{"formula": "amorphous mixed oxide of indium, gallium and zinc in the atomic proportions 2:1:3", "case": "H atom (neighbours Ga at 1.55 Å (which has 3 O), Zn at 1.98 Å (4 O); nearest O at 2.41 and 2.62 Å) at an O vacancy holding one H (charge 0; as H on metal; the missing O was bonded to 2 In, 1 Ga and 1 Zn; nearest metals In at 1.7 Å, In at 1.8 Å, Ga at 2.5 Å, Zn at 2.6 Å and Zn at 3.2 Å)", "xc": "HSE06 on r2SCAN geometries", "remark": "not checked against measurements; a learned potential made the glass; this form is never the stable one in HSE06", "isotropic ¹H hyperfine coupling [MHz]": 33.9, "principal ¹H hyperfine value (smallest in size) [MHz]": 31.3, "principal ¹H hyperfine value (middle in size) [MHz]": 32.0, "principal ¹H hyperfine value (largest in size) [MHz]": 38.3}
{"formula": "amorphous In-Ga-Zn oxide (In:Ga:Zn = 1:4:1)", "case": "H atom (neighbours Ga at 1.57 Å (which has 3 O), Zn at 1.66 Å (4 O); nearest O at 2.24 and 2.65 Å) at an O vacancy holding one H (charge 0; as H on metal; the missing O was bonded to 1 In, 2 Ga and 1 Zn; nearest metals Ga at 1.8 Å, Zn at 2.1 Å, In at 2.3 Å, Ga at 2.5 Å and Ga at 3.5 Å)", "xc": "HSE06 on r2SCAN geometries", "remark": "not checked against measurements; a learned potential made the glass; it may ionize in a larger cell; this form is never the stable one in HSE06", "isotropic ¹H hyperfine coupling [MHz]": 8, "principal ¹H hyperfine value (smallest in size) [MHz]": 6.4, "principal ¹H hyperfine value (middle in size) [MHz]": 6.5, "principal ¹H hyperfine value (largest in size) [MHz]": 11.0}
{"formula": "amorphous indium gallium oxide with an atomic In:Ga ratio of 1:2", "case": "H atom (neighbours Ga at 1.58 Å (which has 3 O), In at 2.20 Å (5 O); nearest O at 2.69 and 2.73 Å) at an O vacancy holding one H (charge 0; as H on metal; the missing O was bonded to 2 In and 1 Ga; nearest metals Ga at 1.6 Å, In at 2.2 Å, In at 2.7 Å, Ga at 3.1 Å and Ga at 3.4 Å)", "xc": "LAK on r2SCAN geometries", "remark": "not checked against measurements; a learned potential made the glass; this form is never the stable one in HSE06", "isotropic ¹H hyperfine coupling [MHz]": 33.4, "principal ¹H hyperfine value (smallest in size) [MHz]": 30.2, "principal ¹H hyperfine value (middle in size) [MHz]": 31.8, "principal ¹H hyperfine value (largest in size) [MHz]": 38.4}
{"formula": "amorphous mixed oxide of indium, gallium and zinc in the atomic proportions 5:1:3", "case": "H atom (neighbours In at 1.84 Å (which has 4 O), In at 1.91 Å (5 O); nearest O at 2.52 and 2.77 Å) at an O vacancy holding one H (charge 0; as H on metal; the missing O was bonded to 2 In, 1 Ga and 1 Zn; nearest metals In at 2.0 Å, In at 2.0 Å, In at 2.6 Å, In at 3.3 Å and Ga at 3.5 Å)", "xc": "r²SCAN", "remark": "not checked against measurements; a learned potential made the glass; the structure isn't a minimum in HSE06; it may ionize in a larger cell; this form is never the stable one in HSE06", "isotropic ¹H hyperfine coupling [MHz]": 31.3, "principal ¹H hyperfine value (smallest in size) [MHz]": 29.9, "principal ¹H hyperfine value (middle in size) [MHz]": 30.2, "principal ¹H hyperfine value (largest in size) [MHz]": 33.7}
{"formula": "amorphous form of In2O3", "case": "H atom (neighbours In at 1.86 Å (which has 5 O), In at 1.93 Å (5 O); nearest O at 2.47 and 2.51 Å) at an O vacancy holding one H (charge 0; as H on metal; the missing O was bonded to 3 In; nearest metals In at 1.6 Å, In at 2.1 Å, In at 2.4 Å, In at 3.1 Å and In at 3.8 Å)", "xc": "r²SCAN", "remark": "not checked against measurements; a learned potential made the glass; this form is never the stable one in HSE06", "isotropic ¹H hyperfine coupling [MHz]": 12.6, "principal ¹H hyperfine value (smallest in size) [MHz]": 11.6, "principal ¹H hyperfine value (middle in size) [MHz]": 11.9, "principal ¹H hyperfine value (largest in size) [MHz]": 14.2}
{"formula": "amorphous mixed oxide of indium, gallium and zinc in the atomic proportions 3:2:1", "case": "H atom (no metal; nearest O at 2.77 and 2.83 Å; H at 0.766 Å) at an O vacancy holding two H (charge +1; as H2; the missing O was bonded to 2 In, 1 Ga and 1 Zn; nearest metals Ga at 2.0 Å, Zn at 2.6 Å, In at 2.8 Å, In at 3.1 Å and In at 3.6 Å)", "xc": "HSE06 on r2SCAN geometries", "remark": "not checked against measurements; a learned potential made the glass; it may ionize in a larger cell; this form is never the stable one in HSE06", "isotropic ¹H hyperfine coupling [MHz]": -28.8, "principal ¹H hyperfine value (smallest in size) [MHz]": -1.0, "principal ¹H hyperfine value (middle in size) [MHz]": -42.4, "principal ¹H hyperfine value (largest in size) [MHz]": -42.9}
{"formula": "amorphous In-Zn oxide (In:Zn = 1:3)", "case": "H atom (neighbours Zn at 1.85 Å (which has 4 O), Zn at 1.98 Å (4 O), In at 2.35 Å (5 O); nearest O at 2.22 and 2.36 Å) with the most spin in its sphere at interstitial H (charge 0; as H on metal; nearest metals Zn at 1.8 Å, Zn at 2.0 Å, In at 2.3 Å, In at 3.0 Å and Zn at 3.1 Å)", "xc": "LAK on r2SCAN geometries", "remark": "a learned potential made the glass; the structure isn't a minimum in HSE06; this form is never the stable one in HSE06", "isotropic ¹H hyperfine coupling [MHz]": 839, "principal ¹H hyperfine value (smallest in size) [MHz]": 835, "principal ¹H hyperfine value (middle in size) [MHz]": 839, "principal ¹H hyperfine value (largest in size) [MHz]": 843}
{"formula": "amorphous form of InGaZnO4", "case": "H atom (neighbours In at 1.87 Å (which has 5 O), In at 2.09 Å (4 O); nearest O at 2.65 and 2.73 Å) at an O vacancy holding one H (charge 0; as H on metal; the missing O was bonded to 1 In, 1 Ga and 1 Zn; nearest metals In at 1.9 Å, Zn at 2.0 Å, Ga at 2.3 Å, In at 2.8 Å and In at 3.5 Å)", "xc": "r²SCAN", "remark": "not checked against measurements; a learned potential made the glass; it may ionize in a larger cell; this form is never the stable one in HSE06", "isotropic ¹H hyperfine coupling [MHz]": 124, "principal ¹H hyperfine value (smallest in size) [MHz]": 118, "principal ¹H hyperfine value (middle in size) [MHz]": 119, "principal ¹H hyperfine value (largest in size) [MHz]": 134}
{"formula": "amorphous mixed oxide of indium, gallium and zinc in the atomic proportions 1:3:2", "case": "H atom (neighbours Zn at 1.71 Å (which has 4 O), Zn at 1.86 Å (3 O); nearest O at 2.41 and 2.43 Å) with the most spin in its sphere at interstitial H (charge 0; as H on metal; nearest metals Zn at 1.7 Å, Zn at 1.9 Å, Zn at 2.7 Å, In at 2.8 Å and Zn at 2.8 Å)", "xc": "r²SCAN", "remark": "a learned potential made the glass; this form is never the stable one in HSE06", "isotropic ¹H hyperfine coupling [MHz]": 801, "principal ¹H hyperfine value (smallest in size) [MHz]": 799, "principal ¹H hyperfine value (middle in size) [MHz]": 801, "principal ¹H hyperfine value (largest in size) [MHz]": 803}
{"formula": "amorphous Ga2O3", "case": "H atom (no metal; nearest O at 2.23 and 2.35 Å) with the most spin in its sphere at interstitial H (charge 0; as unbonded H; nearest metals Ga at 2.4 Å, Ga at 2.7 Å, Ga at 2.8 Å, Ga at 2.9 Å and Ga at 3.0 Å)", "xc": "HSE06 on r2SCAN geometries", "remark": "a learned potential made the glass; this form is never the stable one in HSE06", "isotropic ¹H hyperfine coupling [MHz]": 1353, "principal ¹H hyperfine value (smallest in size) [MHz]": 1348, "principal ¹H hyperfine value (middle in size) [MHz]": 1353, "principal ¹H hyperfine value (largest in size) [MHz]": 1359}
{"formula": "amorphous mixed oxide of indium, gallium and zinc in the atomic proportions 4:1:1", "case": "H atom (neighbours Ga at 1.79 Å (which has 4 O), In at 1.84 Å (5 O); nearest O at 2.47 and 2.49 Å) at an O vacancy holding one H (charge 0; as H on metal; the missing O was bonded to 1 In and 2 Ga; nearest metals In at 1.9 Å, Zn at 2.0 Å, In at 2.4 Å, In at 2.5 Å and Ga at 3.4 Å)", "xc": "HSE06 on r2SCAN geometries", "remark": "not checked against measurements; a learned potential made the glass; the structure isn't a minimum in HSE06; this form is never the stable one in HSE06", "isotropic ¹H hyperfine coupling [MHz]": 8, "principal ¹H hyperfine value (smallest in size) [MHz]": 7.2, "principal ¹H hyperfine value (middle in size) [MHz]": 7.4, "principal ¹H hyperfine value (largest in size) [MHz]": 9.3}
{"formula": "amorphous In-Ga oxide (In:Ga = 1:5)", "case": "H atom (neighbours Ga at 1.61 Å (which has 4 O), Ga at 1.75 Å (4 O); nearest O at 2.38 and 2.44 Å) at an O vacancy holding one H (charge 0; as H on metal; the missing O was bonded to 3 Ga; nearest metals Ga at 1.6 Å, Ga at 1.9 Å, Ga at 2.3 Å, Ga at 3.4 Å and Ga at 3.6 Å)", "xc": "LAK on r2SCAN geometries", "remark": "not checked against measurements; a learned potential made the glass; this form is never the stable one in HSE06", "isotropic ¹H hyperfine coupling [MHz]": 10.9, "principal ¹H hyperfine value (smallest in size) [MHz]": 9.4, "principal ¹H hyperfine value (middle in size) [MHz]": 10.1, "principal ¹H hyperfine value (largest in size) [MHz]": 13.3}
{"formula": "amorphous In-Ga-Zn oxide (In:Ga:Zn = 1:1:2)", "case": "H atom (neighbours Zn at 1.67 Å (which has 3 O), Zn at 1.68 Å (4 O); nearest O at 2.91 and 2.95 Å) at an O vacancy holding one H (charge 0; as H on metal; the missing O was bonded to 1 In and 2 Zn; nearest metals Zn at 1.8 Å, Zn at 2.2 Å, Zn at 2.8 Å, In at 3.0 Å and Zn at 3.3 Å)", "xc": "r²SCAN", "remark": "not checked against measurements; a learned potential made the glass; it may ionize in a larger cell; this form is never the stable one in HSE06", "isotropic ¹H hyperfine coupling [MHz]": 31.4, "principal ¹H hyperfine value (smallest in size) [MHz]": 29.3, "principal ¹H hyperfine value (middle in size) [MHz]": 29.6, "principal ¹H hyperfine value (largest in size) [MHz]": 35.2}
{"formula": "amorphous indium zinc oxide with an atomic In:Zn ratio of 5:1", "case": "H atom (neighbours Zn at 1.75 Å (which has 4 O), In at 2.10 Å (4 O); nearest O at 2.29 and 2.43 Å) at interstitial H (charge 0; as H on metal; nearest metals Zn at 1.7 Å, In at 2.1 Å, In at 3.0 Å, In at 3.1 Å and In at 3.2 Å)", "xc": "HSE06 on r2SCAN geometries", "remark": "a learned potential made the glass; the structure isn't a minimum in HSE06; this form is never the stable one in HSE06", "isotropic ¹H hyperfine coupling [MHz]": 703, "principal ¹H hyperfine value (smallest in size) [MHz]": 701, "principal ¹H hyperfine value (middle in size) [MHz]": 703, "principal ¹H hyperfine value (largest in size) [MHz]": 704}
{"formula": "amorphous mixed oxide of indium, gallium and zinc in the atomic proportions 3:1:1", "case": "H atom (neighbours Zn at 1.73 Å (which has 3 O), In at 1.90 Å (5 O); nearest O at 2.74 and 2.83 Å) at an O vacancy holding one H (charge 0; as H on metal; the missing O was bonded to 3 In; nearest metals In at 1.9 Å, In at 2.1 Å, In at 2.5 Å, Zn at 2.6 Å and In at 3.6 Å)", "xc": "r²SCAN", "remark": "not checked against measurements; a learned potential made the glass; this form is never the stable one in HSE06", "isotropic ¹H hyperfine coupling [MHz]": 124, "principal ¹H hyperfine value (smallest in size) [MHz]": 120, "principal ¹H hyperfine value (middle in size) [MHz]": 122, "principal ¹H hyperfine value (largest in size) [MHz]": 130}
{"formula": "amorphous indium gallium oxide with an atomic In:Ga ratio of 3:1", "case": "H atom (neighbours Ga at 1.68 Å (which has 4 O), In at 1.88 Å (4 O); nearest O at 2.43 and 2.44 Å) at an O vacancy holding one H (charge 0; as H on metal; the missing O was bonded to 2 In and 1 Ga; nearest metals In at 2.0 Å, In at 2.1 Å, In at 3.4 Å, In at 3.5 Å and In at 3.7 Å)", "xc": "LAK on r2SCAN geometries", "remark": "not checked against measurements; a learned potential made the glass; this form is never the stable one in HSE06", "isotropic ¹H hyperfine coupling [MHz]": 10.1, "principal ¹H hyperfine value (smallest in size) [MHz]": 8.8, "principal ¹H hyperfine value (middle in size) [MHz]": 9.0, "principal ¹H hyperfine value (largest in size) [MHz]": 12.6}
{"formula": "amorphous indium gallium oxide with an atomic In:Ga ratio of 1:1", "case": "H atom (neighbours In at 1.95 Å (which has 5 O); nearest O at 2.05 and 2.26 Å) with the most spin in its sphere at interstitial H (charge 0; as H on metal; nearest metals In at 1.9 Å, Ga at 2.3 Å, In at 2.5 Å, Ga at 2.9 Å and In at 3.1 Å)", "xc": "r²SCAN", "remark": "a learned potential made the glass; the structure isn't a minimum in HSE06; this form is never the stable one in HSE06", "isotropic ¹H hyperfine coupling [MHz]": 955, "principal ¹H hyperfine value (smallest in size) [MHz]": 949, "principal ¹H hyperfine value (middle in size) [MHz]": 955, "principal ¹H hyperfine value (largest in size) [MHz]": 960}
{"formula": "amorphous mixed oxide of indium, gallium and zinc in the atomic proportions 5:1:6", "case": "H that isn't a hydroxyl's at an O vacancy holding one H (charge 0; with one electron trapped on metals)", "xc": "r²SCAN", "remark": "not checked against measurements; a learned potential made the glass; such forms are almost never the stable ones; most sites may ionize in a larger cell; some sites aren't minima in HSE06", "isotropic ¹H hyperfine coupling (mean over 6 sites) [MHz]": 86, "isotropic ¹H hyperfine coupling (lowest of 6 sites) [MHz]": 11, "isotropic ¹H hyperfine coupling (highest of 6 sites) [MHz]": 324, "scatter (1σ) of the isotropic ¹H hyperfine coupling (over 6 sites) [MHz]": 119}
{"formula": "amorphous gallium zinc oxide with an atomic Ga:Zn ratio of 1:5", "case": "H atom (neighbours Ga at 1.60 Å (which has 3 O), Zn at 2.14 Å (4 O), Zn at 2.25 Å (3 O); nearest O at 2.59 and 2.68 Å) at an O vacancy holding one H (charge 0; as H on metal; the missing O was bonded to 1 Ga and 3 Zn; nearest metals Ga at 1.7 Å, Zn at 2.2 Å, Zn at 2.3 Å, Zn at 2.7 Å and Zn at 3.3 Å)", "xc": "r²SCAN", "remark": "not checked against measurements; a learned potential made the glass; it may ionize in a larger cell; this form is never the stable one in HSE06", "isotropic ¹H hyperfine coupling [MHz]": 10.2, "principal ¹H hyperfine value (smallest in size) [MHz]": 9.3, "principal ¹H hyperfine value (middle in size) [MHz]": 9.6, "principal ¹H hyperfine value (largest in size) [MHz]": 11.8}
{"formula": "amorphous gallium zinc oxide with an atomic Ga:Zn ratio of 1:1", "case": "H atom (neighbours Ga at 1.70 Å (which has 3 O), Ga at 1.73 Å (3 O); nearest O at 2.66 and 2.69 Å) at an O vacancy holding one H (charge 0; as H on metal; the missing O was bonded to 2 Ga and 1 Zn; nearest metals Ga at 1.8 Å, Ga at 2.0 Å, Zn at 2.4 Å, Ga at 3.6 Å and Ga at 3.7 Å)", "xc": "LAK on r2SCAN geometries", "remark": "not checked against measurements; a learned potential made the glass; this form is never the stable one in HSE06", "isotropic ¹H hyperfine coupling [MHz]": 71.7, "principal ¹H hyperfine value (smallest in size) [MHz]": 64.1, "principal ¹H hyperfine value (middle in size) [MHz]": 65.2, "principal ¹H hyperfine value (largest in size) [MHz]": 85.7}
{"formula": "amorphous gallium zinc oxide with an atomic Ga:Zn ratio of 1:2", "case": "H that isn't a hydroxyl's at interstitial H (charge 0; with a neutral H atom or a hole on O)", "xc": "HSE06 on r2SCAN geometries", "remark": "not checked against measurements; a learned potential made the glass; such forms are almost never the stable ones; some sites aren't minima in HSE06; some sites ionize in HSE06", "isotropic ¹H hyperfine coupling (mean over 8 sites) [MHz]": 803, "isotropic ¹H hyperfine coupling (lowest of 8 sites) [MHz]": 425, "isotropic ¹H hyperfine coupling (highest of 8 sites) [MHz]": 1046, "scatter (1σ) of the isotropic ¹H hyperfine coupling (over 8 sites) [MHz]": 200}
{"formula": "amorphous mixed oxide of indium, gallium and zinc in the atomic proportions 2:1:1", "case": "H atom (neighbours In at 1.81 Å (which has 5 O), In at 2.11 Å (4 O); nearest O at 2.63 and 2.69 Å) at an O vacancy holding one H (charge 0; as H on metal; the missing O was bonded to 3 In and 1 Ga; nearest metals In at 1.8 Å, In at 2.4 Å, Ga at 2.5 Å, In at 3.5 Å and In at 3.6 Å)", "xc": "r²SCAN", "remark": "not checked against measurements; a learned potential made the glass; this form is never the stable one in HSE06", "isotropic ¹H hyperfine coupling [MHz]": 17.5, "principal ¹H hyperfine value (smallest in size) [MHz]": 16.4, "principal ¹H hyperfine value (middle in size) [MHz]": 16.9, "principal ¹H hyperfine value (largest in size) [MHz]": 19.4}
{"formula": "amorphous In-Zn oxide (In:Zn = 1:2)", "case": "H atom (neighbours Zn at 1.82 Å (which has 3 O), In at 1.95 Å (4 O), In at 2.17 Å (5 O); nearest O at 2.73 and 2.76 Å) at an O vacancy holding two H (charge +1; as two H on metals; the missing O was bonded to 2 In and 2 Zn; nearest metals Zn at 1.9 Å, In at 2.1 Å, In at 2.3 Å, Zn at 3.0 Å and Zn at 3.4 Å)", "xc": "r²SCAN", "remark": "a learned potential made the glass; this form is never the stable one in HSE06", "isotropic ¹H hyperfine coupling [MHz]": 23, "principal ¹H hyperfine value (smallest in size) [MHz]": 20.1, "principal ¹H hyperfine value (middle in size) [MHz]": 21.0, "principal ¹H hyperfine value (largest in size) [MHz]": 27.9}
{"formula": "amorphous mixed oxide of indium, gallium and zinc in the atomic proportions 2:1:2", "case": "H atom (neighbours Zn at 1.66 Å (which has 4 O); nearest O at 2.66 and 2.68 Å) with the most spin in its sphere at interstitial H (charge 0; as H on metal; nearest metals Zn at 1.7 Å, Ga at 3.0 Å, Zn at 3.4 Å, In at 3.4 Å and In at 3.5 Å)", "xc": "HSE06 on r2SCAN geometries", "remark": "a learned potential made the glass; the structure isn't a minimum in HSE06; this form is never the stable one in HSE06", "isotropic ¹H hyperfine coupling [MHz]": 1045, "principal ¹H hyperfine value (smallest in size) [MHz]": 1044, "principal ¹H hyperfine value (middle in size) [MHz]": 1045, "principal ¹H hyperfine value (largest in size) [MHz]": 1047}